{"compound": "W5Sr7O22", "space_group": "P-1", "method": "HSE", "theoretical direct band gap [eV]": 4.12, "theoretical density [g cm⁻³]": 5.80}
{"compound": "Mg4Bi2O9", "space_group": "P-3c1", "method": "r²SCAN", "atomic volume [Å³ per atom]": 11.7}
{"compound": "ZnPd2Zr6", "space_group": "I4/mmm", "method": "r²SCAN", "ΔHf [eV atom⁻¹]": -0.40}
{"compound": "Al2YGdO6", "space_group": "Pmn21", "method": "r²SCAN", "theoretical density [g cm⁻³]": 6.40, "signed distance to the hull of all other phases (positive above) [meV atom⁻¹]": 2, "cohesive energy of the solid [eV atom⁻¹]": 6.84}
{"compound": "Ru2AcGe2", "space_group": "I4/mmm", "system": "(001)-oriented surface", "method": "r²SCAN", "vacuum work function [eV]": 1.94}
{"compound": "SnP2N4", "space_group": "Cmm2", "method": "HSE", "theoretical energy gap [eV]": 3.80}
{"compound": "lead(II) sulfide", "space_group": "Pnma", "system": "(011)-oriented surface", "method": "r2SCAN+rVV10", "surface energy [J/m²]": 0.28}
{"compound": "AlGaMo", "space_group": "I41/amd", "system": "(112)-oriented surface", "method": "r²SCAN", "surface energy [J/m²]": 2.18}